First-principles data

TaWMoSe₆ (Cm, No. 8) by rVV10 → calculated band gap 0.00 eV
Ti₂Cr₂CuTe₈ (Imm2, No. 44) by HSE06 hybrid DFT → calculated band gap 0.00 eV
Cr₄N (Fdd2, No. 43), (0 1 0) surface, 9.2 Å thick film by HSE06 hybrid DFT → calculated band gap 0.00 eV
CsCdInP₂ (C2/m, No. 12), (1 0 0) surface, 20.5 Å thick film by sX-LDA → calculated band gap 0.92 eV
NiAl₅ (P-3m1, No. 164), (10-10) surface, 7.3 Å thick film by HSE06 hybrid DFT → calculated band gap 0.00 eV
TiPd₇Cu₄ (P-3m1, No. 164) by DFT (PBEsol) → calculated band gap 0.00 eV
Ta₄Se₉S₃ (Pm, No. 6) by DFT-LDA → calculated band gap 0.00 eV
Cu₄Al (P-3m1, No. 164), (10-11) surface, 9.0 Å thick film by DFT (PBEsol) → calculated band gap 0.00 eV
V₈Cr (I4/mmm, No. 139), (1 0 1) surface, 5.6 Å thick film by HISS → calculated band gap 0.00 eV
MoVSe₂Te₂ (Pm, No. 6), 2D slab, 2L by rVV10 → calculated band gap 0.00 eV
BaLaNO (Pca21), (010) surface, 8.6 Å film by HSE06 hybrid DFT → calculated band gap 1.23 eV
VRh₈ (I4/mmm, No. 139), (1 1 0) surface, 11.3 Å thick film by HSE06 hybrid DFT → calculated band gap 0.00 eV
B2 ScIr, (1 1 0) surface, 13.5 Å thick film by HSE06 hybrid DFT → calculated band gap 0.00 eV
Co₆TiSi₄ (P-6m2, No. 187) by r2SCAN-L → calculated band gap 0.00 eV
tetragonal silver tantalate by HSE06 hybrid DFT → calculated band gap 3.19 eV
LaYN₂ (P4/mmm, No. 123) by TPSSh → calculated band gap 0.24 eV
V₃Rh₇ (C2/m, No. 12), (1 0 0) surface, 13.3 Å thick film by HSEsol → calculated band gap 0.00 eV
ZrTe (P4/nmm) by LDA (VWN) → calculated band gap 0.00 eV
Pt₅ZnAl₂ (Cmmm, No. 65) by MS1 → calculated band gap 0.00 eV
Zr₂VSe₆ (C2/m, No. 12) by HSE06+D3(BJ) → calculated band gap 0.00 eV
MoNCl₃ (molybdenum(VI) nitride trichloride) (P-1, No. 2), 2D slab, 2L by HISS → calculated band gap 3.27 eV
Y₂CoZn (P4/mmm, No. 123), (1 1 0) surface, 7.2 Å thick film by DFT (PBEsol) → calculated band gap 0.00 eV
Zr₃Ru₂Si₄ (C2/m, No. 12), (0 1 0) surface, 8.0 Å thick film by mBEEF → calculated band gap 0.00 eV
RhPtPd₂Ga₂ (Pmc2₁, No. 26) by DFT-LDA → calculated band gap 0.00 eV
Ir₈Ni (Immm, No. 71) by HSE06 hybrid DFT → calculated band gap 0.00 eV
rock-salt radium oxide by N12-SX → calculated band gap 3.19 eV
Ni3GeTe2 (P63/mmc) by HSE06+D3(BJ) → calculated band gap 0.00 eV
CaCu2Al2 (I4/mmm), (100) surface, 6.2 Å film by r2SCAN meta-GGA → calculated band gap 0.00 eV
Y₂Cr₃Al (R-3m, No. 166) by PBEsol+SOC → calculated band gap 0.00 eV
Ca2SnS4 (Pbam), (100) surface, 14.1 Å film by HSE06 hybrid DFT → calculated band gap 1.47 eV [lab value: bulk Ca2SnS4 (orthorhombic): band gap 2.32 eV]
Fr2Se (Fm-3m), (110) surface, 14.9 Å film by GAM → calculated band gap 0.72 eV
BaIr₂Sn₂, slab model of the (010) surface, ~12 Å thick, indexed on the ordered crystal's axes, outermost Sn replaced by Ge by HSE06 hybrid DFT → calculated band gap 0.00 eV